Simulation summary

Within a collision-limit estimate on ωB97M-V//PBE0-D3(BJ), the gas-phase reaction Hf(NMe2)3(OtBu) → Hf(NMe2)3 + OtBu (remark: not checked against measurements) is found to have an upper bound on log10(k∞/s⁻¹) at 200 °C of -38.4, an upper bound on log10(k∞/s⁻¹) at 300 °C of -28.3 and an upper bound on log10(k∞/s⁻¹) at 400 °C of -21.2.

Within a collision-limit estimate on r2SCAN-D4//PBE0-D3(BJ), the gas-phase reaction CuCp(vtms) → CuCp + SiMe3(vinyl) (vtms: vinyltrimethylsilane) (remark: not checked against measurements) is found to have an upper bound on log10(k∞/s⁻¹) at 200 °C of -6.8, an upper bound on log10(k∞/s⁻¹) at 300 °C of -2.3 and an upper bound on log10(k∞/s⁻¹) at 400 °C of 0.9.

the gas-phase reaction PtMe2(tmeda) → PtMe2 + tmeda (tmeda: tetramethylethylenediamine) was studied in a collision-limit estimate on ωB97M-V//PBE0-D3(BJ) (remark: not checked against measurements), where its upper bound on log10(k∞/s⁻¹) at 200 °C equals -3.5, its upper bound on log10(k∞/s⁻¹) at 300 °C equals 0.6 and its upper bound on log10(k∞/s⁻¹) at 400 °C equals 3.5.

Within a collision-limit estimate on ωB97M(2)//PBE0-D3(BJ), the gas-phase reaction AlI → Al + I (remark: not checked against measurements) is found to have an upper bound on log10(k∞/s⁻¹) at 200 °C of -24.9, an upper bound on log10(k∞/s⁻¹) at 300 °C of -17.9 and an upper bound on log10(k∞/s⁻¹) at 400 °C of -13.0.

Within a collision-limit estimate on r2SCAN-D4//PBE0-D3(BJ), the gas-phase reaction Ir(allyl)(CO)3 → Ir(allyl)(CO)2 + CO (remark: not checked against measurements) is found to have an upper bound on log10(k∞/s⁻¹) at 200 °C of 7.7, an upper bound on log10(k∞/s⁻¹) at 300 °C of 9.4 and an upper bound on log10(k∞/s⁻¹) at 400 °C of 10.7.

Within a collision-limit estimate on CCSD(T)//PBE0-D3(BJ), the gas-phase reaction GaH3(C2H4) → GaH3 + C2H4 (remark: not checked against measurements; a ligand is only loosely held; at the collision or kT/h limit) is found to have an upper bound on log10(k∞/s⁻¹) at 400 °C of 13.1.

the gas-phase reaction [MoH5]2 → 2 MoH5 was studied in a collision-limit estimate on r2SCAN-D4//PBE0-D3(BJ) (remark: not checked against measurements), where its upper bound on log10(k∞/s⁻¹) at 200 °C equals -15.4, its upper bound on log10(k∞/s⁻¹) at 300 °C equals -9.4 and its upper bound on log10(k∞/s⁻¹) at 400 °C equals -5.1.

Within a collision-limit estimate on CCSD(T)//PBE0-D3(BJ), the gas-phase reaction SnCpMe3 → SnMe3 + Cp (remark: not checked against measurements) is found to have an upper bound on log10(k∞/s⁻¹) at 200 °C of -8.2, an upper bound on log10(k∞/s⁻¹) at 300 °C of -3.4 and an upper bound on log10(k∞/s⁻¹) at 400 °C of 0.0.

Within a collision-limit estimate on CCSD(T)//PBE0-D3(BJ), the gas-phase reaction TiCl4(NH2Me) → TiCl4 + MeNH2 (remark: not checked against measurements) is found to have an upper bound on log10(k∞/s⁻¹) at 200 °C of 8.9, an upper bound on log10(k∞/s⁻¹) at 300 °C of 10.4 and an upper bound on log10(k∞/s⁻¹) at 400 °C of 11.5.

the gas-phase reaction Sc(OMe)3 → Sc(OMe)2 + OMe was studied in a collision-limit estimate on PBE0-D3(BJ) (remark: not checked against measurements), where its upper bound on log10(k∞/s⁻¹) at 200 °C equals -31.8, its upper bound on log10(k∞/s⁻¹) at 300 °C equals -23.1 and its upper bound on log10(k∞/s⁻¹) at 400 °C equals -17.0.

the gas-phase reaction CoF2 → CoF + F was studied in a collision-limit estimate on ωB97M-V//PBE0-D3(BJ) (remark: not checked against measurements; spin-contaminated), where its upper bound on log10(k∞/s⁻¹) at 200 °C equals -40.6, its upper bound on log10(k∞/s⁻¹) at 300 °C equals -30.6 and its upper bound on log10(k∞/s⁻¹) at 400 °C equals -23.6.

the gas-phase reaction SnH3Ph → SnH3 + Ph was studied in a collision-limit estimate on r2SCAN-D4//PBE0-D3(BJ) (remark: not checked against measurements), where its upper bound on log10(k∞/s⁻¹) at 200 °C equals -14.7, its upper bound on log10(k∞/s⁻¹) at 300 °C equals -9.1 and its upper bound on log10(k∞/s⁻¹) at 400 °C equals -5.2.

the gas-phase reaction [ZnH(vinyl)]2 → 2 ZnH(vinyl) was studied in a collision-limit estimate on ωB97M(2)//PBE0-D3(BJ) (remark: not checked against measurements; at the collision or kT/h limit), where its upper bound on log10(k∞/s⁻¹) at 200 °C equals 13.0.

the gas-phase reaction [V(OH)4]2 → 2 V(OH)4 was studied in a collision-limit estimate on CCSD(T)//PBE0-D3(BJ) (remark: not checked against measurements; a ground state's spin is unsure), where its upper bound on log10(k∞/s⁻¹) at 200 °C equals 8.1, its upper bound on log10(k∞/s⁻¹) at 300 °C equals 10.2 and its upper bound on log10(k∞/s⁻¹) at 400 °C equals 11.7.

Within a collision-limit estimate on PBE0-D3(BJ), the gas-phase reaction BiMe2(hmds) → BiMe2 + hmds (hmds: bis(trimethylsilyl)amido) (remark: not checked against measurements) is found to have an upper bound on log10(k∞/s⁻¹) at 200 °C of -6.0, an upper bound on log10(k∞/s⁻¹) at 300 °C of -1.4 and an upper bound on log10(k∞/s⁻¹) at 400 °C of 1.9.

Within a collision-limit estimate on CCSD(T)//PBE0-D3(BJ), the gas-phase reaction ZnMe(OSiH3) → Zn(OSiH3) + Me (remark: not checked against measurements) is found to have an upper bound on log10(k∞/s⁻¹) at 200 °C of -18.9, an upper bound on log10(k∞/s⁻¹) at 300 °C of -12.5 and an upper bound on log10(k∞/s⁻¹) at 400 °C of -8.0.

Within a collision-limit estimate on CCSD(T)//PBE0-D3(BJ), the gas-phase reaction SiH3(OtBu) → SiH3 + OtBu (remark: not checked against measurements) is found to have an upper bound on log10(k∞/s⁻¹) at 200 °C of -32.9, an upper bound on log10(k∞/s⁻¹) at 300 °C of -23.9 and an upper bound on log10(k∞/s⁻¹) at 400 °C of -17.6.

the gas-phase reaction WCl5(OMe2) → WCl5 + Me2O was studied in a collision-limit estimate on ωB97M(2)//PBE0-D3(BJ) (remark: not checked against measurements; spin-orbit coupling is treated only roughly), where its upper bound on log10(k∞/s⁻¹) at 200 °C equals 8.9, its upper bound on log10(k∞/s⁻¹) at 300 °C equals 10.4 and its upper bound on log10(k∞/s⁻¹) at 400 °C equals 11.4.

the gas-phase reaction B(NMe2)(OiPr)2 → B(OiPr)2 + NMe2 was studied in a collision-limit estimate on ωB97M(2)//PBE0-D3(BJ) (remark: not checked against measurements), where its upper bound on log10(k∞/s⁻¹) at 200 °C equals -32.0, its upper bound on log10(k∞/s⁻¹) at 300 °C equals -22.8 and its upper bound on log10(k∞/s⁻¹) at 400 °C equals -16.4.

Within a collision-limit estimate on CCSD(T)//PBE0-D3(BJ), the gas-phase reaction BH2(nPr) → BH2 + nPr (remark: not checked against measurements) is found to have an upper bound on log10(k∞/s⁻¹) at 200 °C of -28.0, an upper bound on log10(k∞/s⁻¹) at 300 °C of -19.9 and an upper bound on log10(k∞/s⁻¹) at 400 °C of -14.2.

the gas-phase reaction NbO(OMe)3 → NbO(OMe)2 + OMe was studied in a collision-limit estimate on CCSD(T)//PBE0-D3(BJ) (remark: not checked against measurements), where its upper bound on log10(k∞/s⁻¹) at 200 °C equals -30.2, its upper bound on log10(k∞/s⁻¹) at 300 °C equals -21.5 and its upper bound on log10(k∞/s⁻¹) at 400 °C equals -15.4.

Within a collision-limit estimate on r2SCAN-D4//PBE0-D3(BJ), the gas-phase reaction BBr3(NMe3) → BBr3 + NMe3 (remark: not checked against measurements) is found to have an upper bound on log10(k∞/s⁻¹) at 200 °C of 5.7, an upper bound on log10(k∞/s⁻¹) at 300 °C of 8.1 and an upper bound on log10(k∞/s⁻¹) at 400 °C of 9.7.

the gas-phase reaction Zr(NMe2)3(acac) → Zr(NMe2)2(acac) + NMe2 (acac: acetylacetonato) was studied in a collision-limit estimate on r2SCAN-D4//PBE0-D3(BJ) (remark: not checked against measurements), where its upper bound on log10(k∞/s⁻¹) at 200 °C equals -9.3, its upper bound on log10(k∞/s⁻¹) at 300 °C equals -4.2 and its upper bound on log10(k∞/s⁻¹) at 400 °C equals -0.6.

the gas-phase reaction AlCl3(PH3) → AlCl3 + PH3 was studied in a collision-limit estimate on ωB97M(2)//PBE0-D3(BJ) (remark: not checked against measurements), where its upper bound on log10(k∞/s⁻¹) at 200 °C equals 8.9, its upper bound on log10(k∞/s⁻¹) at 300 °C equals 10.3 and its upper bound on log10(k∞/s⁻¹) at 400 °C equals 11.3.

Within a collision-limit estimate on ωB97M-V//PBE0-D3(BJ), the gas-phase reaction SiMe3(nBu) → SiMe3 + nBu (remark: not checked against measurements) is found to have an upper bound on log10(k∞/s⁻¹) at 200 °C of -21.7, an upper bound on log10(k∞/s⁻¹) at 300 °C of -14.4 and an upper bound on log10(k∞/s⁻¹) at 400 °C of -9.2.

Within a collision-limit estimate on CCSD(T)//PBE0-D3(BJ), the gas-phase reaction Hf(NMe2)2(OH)2 → Hf(NMe2)(OH)2 + NMe2 (remark: not checked against measurements) is found to have an upper bound on log10(k∞/s⁻¹) at 200 °C of -23.2, an upper bound on log10(k∞/s⁻¹) at 300 °C of -16.0 and an upper bound on log10(k∞/s⁻¹) at 400 °C of -10.8.

Within a collision-limit estimate on ωB97M-V//PBE0-D3(BJ), the gas-phase reaction GaCl3(AsH3) → GaCl3 + AsH3 (remark: not checked against measurements) is found to have an upper bound on log10(k∞/s⁻¹) at 200 °C of 11.6 and an upper bound on log10(k∞/s⁻¹) at 300 °C of 12.5.

the gas-phase reaction Ti(OMe)3(OEt) → Ti(OMe)2(OEt) + OMe was studied in a collision-limit estimate on CCSD(T)//PBE0-D3(BJ) (remark: not checked against measurements), where its upper bound on log10(k∞/s⁻¹) at 200 °C equals -24.1, its upper bound on log10(k∞/s⁻¹) at 300 °C equals -16.4 and its upper bound on log10(k∞/s⁻¹) at 400 °C equals -11.0.

the gas-phase reaction Sb(NMe2)2 → Sb(NMe2) + NMe2 was studied in a collision-limit estimate on r2SCAN-D4//PBE0-D3(BJ) (remark: not checked against measurements; a ground state's spin is unsure), where its upper bound on log10(k∞/s⁻¹) at 200 °C equals -0.9, its upper bound on log10(k∞/s⁻¹) at 300 °C equals 2.6 and its upper bound on log10(k∞/s⁻¹) at 400 °C equals 5.1.

the gas-phase reaction [Al(NCO)3]2 → 2 Al(NCO)3 was studied in a collision-limit estimate on r2SCAN-D4//PBE0-D3(BJ) (remark: not checked against measurements), where its upper bound on log10(k∞/s⁻¹) at 200 °C equals -1.4, its upper bound on log10(k∞/s⁻¹) at 300 °C equals 2.3 and its upper bound on log10(k∞/s⁻¹) at 400 °C equals 4.9.

Within a collision-limit estimate on ωB97M(2)//PBE0-D3(BJ), the gas-phase reaction Zr(MeCp)H3 → Zr(MeCp)H2 + H (remark: not checked against measurements) is found to have an upper bound on log10(k∞/s⁻¹) at 200 °C of -16.9, an upper bound on log10(k∞/s⁻¹) at 300 °C of -10.9 and an upper bound on log10(k∞/s⁻¹) at 400 °C of -6.7.

the gas-phase reaction GeEt → Ge + Et was studied in a collision-limit estimate on r2SCAN-D4//PBE0-D3(BJ) (remark: not checked against measurements), where its upper bound on log10(k∞/s⁻¹) at 200 °C equals -7.6, its upper bound on log10(k∞/s⁻¹) at 300 °C equals -3.4 and its upper bound on log10(k∞/s⁻¹) at 400 °C equals -0.5.